DFT results

## coherently strained Os on Pd(100)
RPBE results
remark: the same calculation in r2SCAN+rVV10 missed its lab check on wetting; the slab's magnetism may be an artefact
overlayer-to-subsurface energy difference per atom, E_sub − E_surf, for the first ML capped by one substrate layer: -1.05 eV

## pseudomorphic V on Ru(0001)
RPBE results
remark: the same calculation in r2SCAN+rVV10 missed its lab check on wetting; a layer relaxed to another structure in this method
overlayer-to-subsurface energy difference per atom, E_sub − E_surf, for the first ML capped by one substrate layer: -0.54 eV